{"compound": "CuAu-ordered Ga2PAs", "system": "neutral H at an interstitial site (H_i), referenced to the elemental phases, 32 atoms per supercell, biaxial ε∥ = +1% in (001)", "method": "MACE-MPA-0+D3(BJ) (machine-learned potential)", "formation energy [eV]": 0.9}
{"compound": "Nb1 P2", "space_group": "#12", "system": "neutral B at an interstitial site (B_i), P-rich limit, 36-atom supercell", "method": "TPSS", "remark": "doubtful: it includes the strain energy of another functional's geometry", "formation energy [eV]": 1.9}